1. H2O2 + F⁻ (aq) oxidation of the Si–C bond of the SiC or SiCO cluster model Si(OH)F2–CH2SiH3, 3 more explicit waters, c(etchant) = 1 mol/L, etchant preassembled, oxidation in multiple steps: r2SCAN-D4/SMD//B3LYP-D4 (remark: this method missed its lab check) Gibbs energy change ΔG for forming the prereaction complex from the separated reactants at 25 °C 4.5 kJ/mol, ΔG_TS1 relative to the sum of the isolated reactants (Si–F bond making, T = 25 °C) 20.8 kJ/mol, G_rel of the 1st intermediate (adduct, T = 25 °C, referenced to separated reactants) -5.2 kJ/mol, ΔG(TS2) vs. separated reactants (Si–O formation, 3 H transfers, 25 °C) 53.2 kJ/mol, G(INT2, adduct) − G(separated reactants) at 25 °C 29.5 kJ/mol, Gibbs energy of the third transition state relative to the separated reactants (C-O forms, Si-C breaks, O-O breaks and H transfer, 25 °C) 76.8 kJ/mol
2. solution-phase (water) cleavage of Si-H in cluster SiH(GeH3)2-H representing SiGe, by H2O aided by NH3, associative pathway, 3 additional explicit waters, etchant concentration 1 mol/L: ωB97M-V/C-PCM//B3LYP-D4 (remark: this method missed its lab check) Gibbs energy change ΔG for forming the prereaction complex from the separated reactants at 25 °C 42.4 kJ/mol, ΔG‡(TS1) vs. separated reactants (Si–O formation + H transfer, 25 °C) 79.6 kJ/mol, G_rel of the 1st intermediate (adduct, T = 25 °C, referenced to separated reactants) 64.1 kJ/mol, Gibbs free energy of the second intermediate (bond cleaved, new group on the central atom) relative to the separated reactants at 25 °C 108.3 kJ/mol, ΔG of the product complex vs. separated reactants (25 °C) -24.5 kJ/mol